First-principles data

anatase TiO2 supercell of 8 formula units with 1 Ti replaced by Pb and 2 H added interstitially, lowest arrangement found, stress-free, space group P2, the ideal anatase cell's axes a ≤ b, single domain at 0 K and fixed strain / LDA (remark: the same calculation in r2SCAN+rVV10 missed its lab check) / smallest principal component of the static permittivity tensor 26.2 / intermediate principal static relative permittivity 32.8 / static dielectric constant ε_s (largest principal component) 36.6
amorphous In-Ga-Zn-O (In:Ga:Zn = 2:1:1), O atom (bonded to 3 In; 3.49 Å from the defect) at interstitial H (charge +1; as a hydroxyl; nearest metals Ga at 2.3 Å, Zn at 2.5 Å, In at 2.7 Å, Ga at 2.7 Å and Zn at 2.8 Å) / HSE06 on r²SCAN geometries (remark: such values missed their lab check; a learned potential made the glass) / NQCC C_Q for ¹⁷O 4.89 MHz